Simulation summary

| Formula | Space group | System | Functional | Result |
|---|---|---|---|---|
| alpha-MoNiO4 | - | Au dopant on a Mo site (site 2 of 2), 1/4 substitution | r2SCAN+rVV10 | substitutional energy 11.02 eV |
| Sn3Pt2S8Se2 | P3m1 | As substituting for S (site 5 of 8), 1 in 24 | r2SCAN+D3(BJ) | lattice parameter a 3.663 Å; lattice constant c 28.02 Å; avg. dopant–NN distance (3 neighbors) 2.454 Å; ΔV/V (per-atom volumes) -0.591 % |
| orthorhombic NiVZr | Amm2, no. 38 | neutral Zr vacancy (next to 5 Ni, 7 V and 4 Zr), periodic cell with 36 atoms | DFT-PBEsol | electronic density of states near the Fermi level (within about 0.4 eV) 1.195 states/eV per atom |
| tetragonal GeSi4 | I41/amd, no. 141 | (0 0 1) slab, 6.8 Å film with H-terminated surfaces | DFT-PBEsol | VBM depth below vacuum 5.16 eV |